Calculated properties

Within r2SCAN meta-GGA, YS/ZnO (0001) is found to have an interfacial energy per unit area (γ_int) of -3.81 J m-2.
Within r2SCAN meta-GGA, ZrPd₃/diamond (001) is found to have an interfacial energy per unit area (γ_int) of 4.56 J m-2.